We ran r2SCAN on Cu5Au2 (space group C2/m) and found that its smallest copper–copper separation d_min is 2.61 Å and its Cu–Au nearest-neighbor distance is 2.63 Å.
We ran r2SCAN+rVV10 on Pb2InBr5 (space group P21/c) and found that its Pb–Br nearest-neighbor distance is 2.99 Å and its In–Br nearest-neighbor distance is 3.21 Å.
We ran r2SCAN+rVV10 on Tl2Mg2USe6 (space group C2/m) and found that its U–Se nearest-neighbor distance is 2.69 Å, its Mg–Se nearest-neighbor distance is 2.74 Å and its Tl–Se nearest-neighbor distance is 3.21 Å.
We ran r2SCAN+rVV10 on orthorhombic C₆H₂CaO₄S (space group No. 57) and found that its H–C nearest-neighbor distance is 1.08 Å, its C–O nearest-neighbor distance is 1.25 Å, its smallest carbon–carbon separation d_min is 1.38 Å, its C–S nearest-neighbor distance is 1.71 Å and its Ca–O nearest-neighbor distance is 2.29 Å.
When orthorhombic intermetallic Ca₅Ga₉ (space group No. 63) is calculated with r2SCAN, the smallest gallium–gallium separation d_min is 2.61 Å and the Ca–Ga nearest-neighbor distance is 3.05 Å.
When CoMnCr4S8 (space group F-43m) is calculated with r2SCAN, the Co–S nearest-neighbor distance is 2.30 Å, the Mn–S nearest-neighbor distance is 2.36 Å and the Cr–S nearest-neighbor distance is 2.41 Å.
When tetragonal intermetallic YSc₂Sn (space group No. 123) is calculated with r2SCAN, the smallest scandium–scandium separation d_min is 3.27 Å and the Y–Sn nearest-neighbor distance is 3.27 Å.
When tetragonal intermetallic Y₂RuGa₈ (space group No. 123) is calculated with r2SCAN, the Ru–Ga nearest-neighbor distance is 2.52 Å, the smallest gallium–gallium separation d_min is 2.68 Å and the Y–Ga nearest-neighbor distance is 2.99 Å.
We ran r2SCAN on LiMgF3 (space group R3c) and found that its Li–F nearest-neighbor distance is 1.92 Å and its Mg–F nearest-neighbor distance is 1.96 Å.
We ran r2SCAN on monoclinic intermetallic Y₄Pt₃Ag (space group No. 6) and found that its Y–Pt nearest-neighbor distance is 2.85 Å and its Pt–Ag nearest-neighbor distance is 2.86 Å.
When orthorhombic titanium vanadium phosphide TiV₂P (space group No. 63) is calculated with r2SCAN, the V–P nearest-neighbor distance is 2.36 Å and the Ti–P nearest-neighbor distance is 2.53 Å.
We ran r2SCAN+rVV10 on tetragonal calcium plutonium telluride Ca₄PuTe₅ (space group No. 139) and found that its Ca–Te nearest-neighbor distance is 3.17 Å and its Pu–Te nearest-neighbor distance is 3.17 Å.
We ran r2SCAN on orthorhombic yttrium palladium silicide YPdSi (space group No. 59) and found that its Pd–Si nearest-neighbor distance is 2.50 Å, its Y–Pd nearest-neighbor distance is 2.90 Å and its Y–Si nearest-neighbor distance is 2.96 Å.
When triclinic C₁₀H₁₈Cl₄CoN₂O₂ (space group No. 2) is calculated with r2SCAN+rVV10, the Co–Cl nearest-neighbor distance is 2.23 Å.
We ran r2SCAN on tetragonal vanadium chromium silicide V₂CrSi (space group No. 131) and found that its smallest vanadium–vanadium separation d_min is 2.30 Å, its smallest chromium–chromium separation d_min is 2.32 Å and its V–Si nearest-neighbor distance is 2.58 Å.
When monoclinic intermetallic Pt₃Au₅ (space group No. 10) is calculated with r2SCAN, the smallest gold–gold separation d_min is 2.80 Å and the Pt–Au nearest-neighbor distance is 2.80 Å.
We ran r2SCAN+U on trigonal thallium iron molybdenum oxide TlFeMo₂O₈ (space group No. 164) and found that its Mo–O nearest-neighbor distance is 1.72 Å, its Fe–O nearest-neighbor distance is 1.99 Å and its Tl–O nearest-neighbor distance is 2.96 Å.
When tetragonal intermetallic Sc₂NiPd (space group No. 123) is calculated with r2SCAN, the Sc–Ni nearest-neighbor distance is 2.80 Å and the Sc–Pd nearest-neighbor distance is 2.80 Å.
When triclinic C₁₆H₁₃Br₄N (space group No. 2) is calculated with r2SCAN+rVV10, the C–H nearest-neighbor distance is 1.08 Å, the smallest carbon–carbon separation d_min is 1.38 Å, the C–N nearest-neighbor distance is 1.38 Å and the C–Br nearest-neighbor distance is 1.89 Å.
When CoPd4Ag (space group P4/mmm) is calculated with r2SCAN, the Co–Pd nearest-neighbor distance is 2.62 Å, the smallest silver–silver separation d_min is 2.74 Å and the smallest palladium–palladium separation d_min is 2.74 Å.
When hexagonal scandium nickel gallium germanide Sc₃NiGa₃Ge₂ (space group No. 189) is calculated with r2SCAN, the Ni–Ga nearest-neighbor distance is 2.51 Å, the Ga–Ge nearest-neighbor distance is 2.61 Å and the Sc–Ni nearest-neighbor distance is 2.67 Å.
We ran r2SCAN+rVV10 on tetragonal sulfuryl fluoride (space group No. 92) and found that its S–O nearest-neighbor distance is 1.41 Å and its S–F nearest-neighbor distance is 1.54 Å.
We ran r2SCAN on ZrRuIrIn (space group F-43m) and found that its Ru–In nearest-neighbor distance is 2.80 Å, its Zr–Ir nearest-neighbor distance is 2.80 Å and its Zr–Ru nearest-neighbor distance is 2.80 Å.
When cubic intermetallic LaPt₄Bi (space group No. 216) is calculated with r2SCAN, the smallest platinum–platinum separation d_min is 2.74 Å, the La–Pt nearest-neighbor distance is 3.22 Å and the Pt–Bi nearest-neighbor distance is 3.22 Å.
We ran r2SCAN on monoclinic rubidium thorium rhenium nitride Rb₂ThRe₂N₆ (space group No. 12) and found that its Re–N nearest-neighbor distance is 1.77 Å, its Th–N nearest-neighbor distance is 2.42 Å and its Rb–N nearest-neighbor distance is 3.15 Å.
When orthorhombic intermetallic CaMg₁₄Sn (space group No. 38) is calculated with r2SCAN, the smallest magnesium–magnesium separation d_min is 3.11 Å, the Mg–Sn nearest-neighbor distance is 3.15 Å and the Ca–Sn nearest-neighbor distance is 3.18 Å.
When monoclinic Li₃MnAsO₆ (space group No. 5) is calculated with r2SCAN+U, the As–O nearest-neighbor distance is 1.83 Å, the Mn–O nearest-neighbor distance is 1.89 Å and the Li–O nearest-neighbor distance is 1.97 Å.
We ran r2SCAN on monoclinic rubidium yttrium mercury fluoride RbYHg₂F₈ (space group No. 12) and found that its Hg–F nearest-neighbor distance is 2.21 Å, its Y–F nearest-neighbor distance is 2.23 Å and its Rb–F nearest-neighbor distance is 2.71 Å.
We ran r2SCAN+U+rVV10 on monoclinic Ti₃OCl₇ (space group No. 8) and found that its Ti–O nearest-neighbor distance is 1.91 Å and its Ti–Cl nearest-neighbor distance is 2.41 Å.
We ran r2SCAN+U+rVV10 on monoclinic rubidium sodium manganese bromide RbNaMnBr₄ (space group No. 11) and found that its Mn–Br nearest-neighbor distance is 2.47 Å, its Na–Br nearest-neighbor distance is 2.91 Å and its Rb–Br nearest-neighbor distance is 3.30 Å.
We ran r2SCAN on WO3 (space group P63cm) and found that its W–O nearest-neighbor distance is 1.78 Å.
We ran r2SCAN on orthorhombic intermetallic CaPtZn₂ (space group No. 62) and found that its Pt–Zn nearest-neighbor distance is 2.55 Å and its Ca–Pt nearest-neighbor distance is 2.89 Å.